{"compound": "Ti2N", "space_group": "P42/mnm", "system": "P migration by the interstitial mechanism, at rest P takes a site of N and pushes that atom out, at the highest saddle for diffusion in three dimensions, P next to 6 Ti and 1 N, host N displaced off the lattice sites", "method": "r²SCAN", "shortest P-Ti distance [Å]": 2.14, "shortest P-N distance [Å]": 2.77, "distance of P from the nearest ideal Ti site (an occupied one) [Å]": 1.72, "distance of P from the nearest vacated N site [Å]": 2.3}